Computed values

We ran rev-vdW-DF2 on the (101) surface of Pd2CuAl3 (space group #123) (film thickness 8.6 Å) and found that its electronic density of states near the Fermi level (within about 0.2 eV) is 0.423 states/eV per atom. We ran PBEsol on the (100) surface of VHfTaO6 (space group #102) (film thickness 7.1 Å) and found that its electronic density of states near the Fermi level (within about 0.2 eV) is 0.336 states/eV per atom, its spin polarization near the Fermi level is 99.86 % and its largest on-site spin moment is 1.720 μ_B. We ran PBEsol on a thin (100)-oriented layer of FeSb2O6 (thickness ≈ 9 Å) and found that its electronic density of states near the Fermi level (within about 0.2 eV) is 0.255 states/eV per atom, its spin polarization near the Fermi level is -57.24 % and its largest on-site spin moment is 3.531 μ_B. We ran HSE12 on YIr2B2 (space group #70) and found that its electronic density of states near the Fermi level (within about 0.2 eV) is 0.288 states/eV per atom. When the (0001) surface of Pd2SnSe3 (space group #164) (film thickness 15.0 Å) is calculated with HSE06, the electronic density of states near the Fermi level (within about 0.2 eV) is 0.426 states/eV per atom. We ran PBEsol on the (100) surface of Ti2Ag (space group #139) (film thickness 5.8 Å) and found that its electronic density of states near the Fermi level (within about 0.2 eV) is 1.593 states/eV per atom. We ran optB88-vdW on Ag2ClF2 (space group #70) and found that its electronic density of states near the Fermi level (within about 0.2 eV) is 0.663 states/eV per atom. When the (100) surface of MgInAl (space group #129) (film thickness 6.2 Å) is calculated with HSE06 (remark: doubtful), the electronic density of states near the Fermi level (within about 0.2 eV) is 0.328 states/eV per atom. We ran HISS on Rh4PtAl5 (space group #123) and found that its electronic density of states near the Fermi level (within about 0.2 eV) is 0.192 states/eV per atom. When the (11-20) surface of NbAu2Ag (space group #160) (film thickness 7.3 Å) is calculated with PBEsol, the electronic density of states near the Fermi level (within about 0.2 eV) is 0.527 states/eV per atom. We ran vdW-DF on the (100) surface of Zr2Ni2Sn (space group #136) (film thickness 10.5 Å) and found that its electronic density of states near the Fermi level (within about 0.2 eV) is 0.761 states/eV per atom. When Ba2MgAu (space group #160) is calculated with r2SCAN, the electronic density of states near the Fermi level (within about 0.2 eV) is 0.875 states/eV per atom and the average electron speed at the Fermi level is 3.613 10⁵ m/s. We ran BEEF-vdW on a (10-11) film of Mo2O3 (about 10 Å thick, with S for the outermost O) and found that its electronic density of states near the Fermi level (within about 0.2 eV) is 0.351 states/eV per atom. We ran v2-sregTM on the (0001) surface of SrHg3 (space group #194) (film thickness 10.2 Å) (remark: doubtful) and found that its electronic density of states near the Fermi level (within about 0.2 eV) is 0.588 states/eV per atom. We ran MS0 on the (110) surface of NbW3Mo2 (space group Imma) (8.1 Å film) and found that its electronic density of states near the Fermi level (within about 0.2 eV) is 0.756 states/eV per atom. We ran PBEsol on the (100) surface of Au3Ag4In2 (space group #12) (film thickness 8.8 Å) (remark: doubtful) and found that its electronic density of states near the Fermi level (within about 0.2 eV) is 0.354 states/eV per atom. When the (001) surface of K2VBr6 (space group #12) (film thickness 17.8 Å) is calculated with PBEsol, the electronic density of states near the Fermi level (within about 0.2 eV) is 0.704 states/eV per atom, the spin polarization near the Fermi level is 100 % and the largest on-site spin moment is 1.071 μ_B. We ran LDA on a thin (0001)-oriented layer of Ti2W3 (around 9 Å thick, {111} surface in the parent cubic setting, substitutional Ta on the outermost Ti sites) and found that its electronic density of states near the Fermi level (within about 0.2 eV) is 0.743 states/eV per atom. When the (010) surface of LaRh2Zn5 (space group #71) (film thickness 11.2 Å) is calculated with PBEsol (remark: doubtful), the electronic density of states near the Fermi level (within about 0.2 eV) is 0.440 states/eV per atom. When the (11-20) surface of PtFeO2 (space group R-3m) (8.3 Å film) is calculated with TM, the electronic density of states near the Fermi level (within about 0.2 eV) is 0.846 states/eV per atom, the spin polarization near the Fermi level is 3.99 % and the largest on-site spin moment is 3.563 μ_B. We ran r²SCAN+SOC on the (100) surface of Pd2Au3Sn2 (space group #12) (film thickness 13.8 Å) and found that its electronic density of states near the Fermi level (within about 0.2 eV) is 0.255 states/eV per atom. When the (11-20) surface of AgCu4Al3 (space group #156) (film thickness 4.1 Å) is calculated with vdW-DF2, the electronic density of states near the Fermi level (within about 0.2 eV) is 0.428 states/eV per atom. We ran HISS on the (001) surface of WIr8 (space group #139) (film thickness 5.8 Å) and found that its electronic density of states near the Fermi level (within about 0.2 eV) is 0.908 states/eV per atom. We ran LDA on the (100) surface of BaWFeP2 (space group #119) (film thickness 5.8 Å) and found that its electronic density of states near the Fermi level (within about 0.2 eV) is 0.812 states/eV per atom, its spin polarization near the Fermi level is -38.19 % and its largest on-site spin moment is 1.910 μ_B. When the (0001) surface of Ta5W2 (space group R-3m) (13.0 Å film) is calculated with HISS, the electronic density of states near the Fermi level (within about 0.2 eV) is 0.892 states/eV per atom. We ran PBEsol on a thin (10-10)-oriented layer of Mg3Y3Zn2Al (thickness t ≈ 13 Å (ordered-cell indices), Dy substitution at the outermost Y sites) and found that its electronic density of states near the Fermi level (within about 0.2 eV) is 1.452 states/eV per atom, its spin polarization near the Fermi level is -47.71 % and its largest on-site spin moment is 4.537 μ_B. When the (110) surface of Ta4W3Mo4 (space group #12) (film thickness 4.4 Å) is calculated with HSE06, the electronic density of states near the Fermi level (within about 0.2 eV) is 0.696 states/eV per atom. When L12 Pt3Ag (space group Pm-3m) is calculated with r2SCAN, the electronic density of states near the Fermi level (within about 0.2 eV) is 0.855 states/eV per atom. We ran LDA on the (110) surface of ScAuAgGa (space group #216) (film thickness 9.2 Å) and found that its electronic density of states near the Fermi level (within about 0.2 eV) is 0.541 states/eV per atom. When the (100) surface of YFe2Ge2 (space group #139) (film thickness 7.9 Å) is calculated with PBEsol, the electronic density of states near the Fermi level (within about 0.2 eV) is 0.734 states/eV per atom, the spin polarization near the Fermi level is -18.52 % and the largest on-site spin moment is 1.905 μ_B. We ran HSE06 on Nb4N5 (space group #87) and found that its electronic density of states near the Fermi level (within about 0.2 eV) is 0.158 states/eV per atom. When a thin (100)-oriented layer of Zr3Ta2C5 (around 14 Å thick, {211} surface in the parent cubic setting, substitutional Al on the outermost Ta sites) is calculated with r2SCAN, the electronic density of states near the Fermi level (within about 0.2 eV) is 0.343 states/eV per atom.